Calculated properties

a free-standing (001) film of 10 cation layers cut from anatase (I41/amd) TiO2, bare / LDA on r²SCAN+rVV10 geometries (remark: not checked against measurements; these methods wrongly put other TiO2 phases below rutile) / relative energy E$_{rel}$ (bulk P42/mnm rutile = 0) 199.7 meV per cation / total energy of the uncleaved crystal relative to that of bulk rutile (space group P42/mnm) -35.8 meV per cation
hydrogen interstitial (H_i) in a-In-Ga-Zn-O with In:Ga:Zn = 1:2:1, realization no. 1 of the 171-atom cell / HSE06 (relaxed in HSE06) (remark: a learned potential made the glass; the activation energy is too high, to judge by measurements) / activation energy for long-range migration out of the deepest trap site, charge +1 1.36 eV
carbon (C) (Fd-3m), [111] tensile test under a steady hydrostatic tensile preload of 2 GPa, otherwise free to deform, stress and strain zeroed after preloading / DFT (r2SCAN) / lateral strain ε$_{lat}$ normal to the plane containing the load axis and [1-10] at 1% longitudinal tensile strain 0.0 % / lateral strain ε$_{lat}$ normal to the plane containing the load axis and [1-10] at 2.5% longitudinal tensile strain -0.1 % / lateral strain ε$_{lat}$ normal to the plane containing the load axis and [1-10] at 5% longitudinal tensile strain -0.2 % / lateral strain ε$_{lat}$ normal to the plane containing the load axis and [1-10] at 7.5% longitudinal tensile strain -0.3 % / lateral strain ε$_{lat}$ normal to the plane containing the load axis and [1-10] at 10% longitudinal tensile strain -0.3 % / lateral strain ε$_{lat}$ normal to the plane containing the load axis and [1-10] at 12.5% longitudinal tensile strain -0.5 %
gas-phase dissociative electron attachment e⁻ + NMe2Pr → (CH3)2NCH2CH2 + CH3⁻, parent molecule: N,N-dimethylpropylamine / B2GP-PLYP-D3(BJ)//ωB97X-D3(BJ) (remark: not checked against measurements) / thermochemical threshold E$_{th}$(0 K) 3.71 eV
m-hafnia, P replacing O, O site, CN = 3 (Hf), d$_{avg}$ = 2.08 Å, M = 1 μB (q = +2), 0 μB (q = +1), metastable at q = +1 / DD-r²SCAN (remark: it has rearranged away from the named sites; one charge is never the lowest (negative U); such values missed their lab check) / vertical emission energy for radiative capture of an electron by the defect in charge state +2 2.45 eV / vertical electron photoionization energy of the defect in charge state +1 4.46 eV
CHCOH/Rh(111) / r²SCAN+rVV10//rev-vdW-DF2 (remark: the same calculation in rev-vdW-DF2 missed its lab check on binding energies; the slab's lower magnetic state isn't used) / G$_{ads}$ (harmonic), 10 Pa, 200 °C -2.44 eV / G$_{ads}$ (harmonic), 10 Pa, 300 °C -2.17 eV / G$_{ads}$ (harmonic), 10 Pa, 400 °C -1.89 eV
amorphous 3:1:2 indium-gallium-zinc oxide, O atom (bonded to 3 In and 1 Zn at 1.94 to 2.26 Å), quenched sample no. 7, free of defects / DFT (r2SCAN) (remark: such values missed their lab check; a learned potential made the glass) / NQCC C_Q for ¹⁷O -2.30 MHz / η (EFG) 0.56
amorphous InGaZnO4 of low density (4.75 g/cm³), Ga atom (bonded to 4 O at 1.81 to 1.91 Å), defect-free, quenched sample 5 / LAK on r²SCAN geometries (remark: such values missed their lab check; a learned potential made the glass) / C_Q (e²qQ/h) of ⁷¹Ga 12.6 MHz
C substituting for O, with F added, near the a-Al$_2$O$_3$/a-InGaZnO$_4$ interface, distance from interface 1 into the amorphous InGaZnO$_4$: 1.2 Å / hybrid DFT (HSE06) (remark: one site in one model; one charge is only metastable; the glass itself may hold the carrier; includes a wider rearrangement of the stack; this method missed its lab check) / Fermi level above the amorphous InGaZnO$_4$ VBM at which charge states +2 and +1 have equal formation energy 2.74 eV
the gas-phase ligand exchange CoCp2 + AlCl3 → CoCpCl + AlCpCl2 / PBE0-D3(BJ)//ωB97X-D3(BJ) (remark: not checked against measurements; spin-contaminated) / transition-state enthalpy at 298 K (relative to the separated reactants, doublet path, step 2 of 2) -30.0 kJ/mol
unsupported (101) nanosheet comprising 5 cationic layers of t-ZrO$_2$ (P42/nmc), Miller indices refer to a 3.6 × 3.6 × 5.2 Å cell, 2×1 supercell, clean surfaces / r²SCAN+rVV10 (remark: not checked against measurements) / effective coordination number in cation layer 1 from the surface, averaged over both faces 6.0 / effective coordination number in cation layer 2 from the surface, averaged over both faces 6.9 / effective coordination number in cation layer 3 from the surface, averaged over both faces 6.9
gas-phase dissociative electron capture by Al(allyl) producing allyl⁻ and a free Al atom / CCSD(T)//ωB97X-D3(BJ) (remark: not checked against measurements) / thermochemical threshold E$_{th}$(0 K) 2.18 eV
silicon carbodiimide nitride (Si$_2$CN$_4$) (Aea2), In replacing Si / hybrid DFT (HSE06) (remark: not checked against measurements) / 0–0 transition energy for electron capture starting from charge state 0 5.14 eV / reorganization energy for electron capture by the q = 0 defect 0.97 eV / average phonon energy ⟨ħω⟩ for electron trapping at a defect of charge 0 101 meV / lower bound on the Huang–Rhys factor S for electron capture in charge state 0 9.6 / classical energy barrier to non-radiative electron capture by the defect in charge state 0 4.51 eV / vertical emission energy for radiative electron capture by the 0 state 4.17 eV
gaseous SiMe⁻, triplet, anion of: methylsilicon / ωB97X-D3(BJ) / zero-point energy 0.942 eV / smallest harmonic wavenumber 586 cm^-1 / maximum harmonic vibrational wavenumber 3061 cm^-1
the intermediate in the aqueous cleavage of the Si-N bond of Si(OH)3-N(SiH3)2 (a cluster model of silicon nitride) by water (helped by H2PO4⁻), 3 further explicit waters, etchant at 1 mol/L, associative path; at this point: adduct / ωB97M-V/SMD//B3LYP-D4 / Si(central)–N(leaving) Wiberg index 0.39 / IAO-derived charge of the silicon center 1.85 e / leaving-nitrogen IAO charge -1.10 e
gas-phase dissociation GeCl3(NEtMe)⁻ → GeCl3 + NEtMe⁻ / ωB97M-V//ωB97X-D3(BJ) (remark: not checked against measurements) / reaction energy for dissociation at 0 K 3.85 eV